Computed values

Mn6AlGa2B6 (C2/m) | SevenNet-l3i5 (machine-learned potential) | VRH shear modulus G 88.38 GPa | Young's modulus (Voigt–Reuss–Hill average) 236.3 GPa | highest Γ-point phonon frequency of the simulation cell 817.2 cm-1 | Mn2AlB2–Mn2GaB2 mixing energy (Cmmm endmembers as reference) 1.498 meV atom⁻¹ | Poisson's ratio from the Hill-averaged bulk and shear moduli 0.337 | isotropic aggregate V_P 7.311 km/s
Cu6AsPS4Se4 (Amm2) | MACE-MPA-0 (machine-learned potential) | VRH shear modulus G 20.40 GPa | Young's modulus (Voigt–Reuss–Hill average) 54.62 GPa | highest Γ-point phonon frequency of the simulation cell 348.5 cm-1 | Cu3AsS2Se2–Cu3PS2Se2 mixing energy (Fmm2 endmembers as reference) 2.477 meV atom⁻¹ | Poisson's ratio from the Hill-averaged bulk and shear moduli 0.339 | isotropic aggregate V_P 4.141 km/s